Simulation summary

The point defect N(Se) in cubic ordered Mg0.125Zn0.875Se [F-43m] (site 16e of an ordered alloy, neighbours 3×Zn and 1×Mg, ⟨d⟩ = 2.47 Å) was studied in DD-RSH-CAM (remark: a lower state may be missing; a charge may not be stable; this method missed its lab check on levels), where its zero phonon line (electron capture at charge 0) equals 2.80 eV, its relaxation energy (electron capture at charge 0) equals 2.14 eV, its mean phonon energy (electron capture at charge 0) equals 16 meV, its lower bound on the Huang Rhys factor (electron capture at charge 0) equals 136.6 and its classical barrier to nonradiative capture (electron capture at charge 0) equals 0.05 eV.
Within LAK ΔSCF on r2SCAN geometries, an O atom (of a hydroxyl; neighbours In at 2.16 Å (which has 6 O), In at 2.17 Å (5 O), In at 2.33 Å (5 O); H at 0.990 Å; 0.99 Å from the defect) at interstitial H (charge +1; as a hydroxyl; nearest metals In at 2.6 Å, In at 2.6 Å, In at 2.7 Å, Zn at 2.8 Å and Zn at 2.9 Å) in a-In-Zn-O (cation ratio In:Zn = 2:1) (remark: a learned potential made the glass; without the cell's charged background, about 0.2 eV higher per unit of positive charge) is found to have a core-level O 1s binding-energy shift (relative to its element's mean in the defect-free film) of 2.14 eV.
Within HSE06 on r2SCAN geometries, an In atom (bonded to 6 O; 3.57 Å from the defect) at interstitial H (charge +1; as a hydroxyl; nearest metals In at 2.5 Å, In at 2.6 Å, Ga at 2.6 Å, Zn at 2.7 Å and In at 2.7 Å) in amorphous phase of In-Ga-Zn-O with 2:1:3 cation stoichiometry (remark: such values missed their lab check, which had only other elements; a learned potential made the glass) is found to have a quadrupole coupling C_Q of ¹¹⁵In of 239 MHz.
Nb_Al at the Σ5 (310)[001] STGB of CsCl-type RhAl (0.84 nm² per solute atom) was studied in RPBE (remark: not checked against measurements), where its segregation energy from a substitutional site in bulk RhAl (negative if bound) (most stable site) equals -0.94 eV.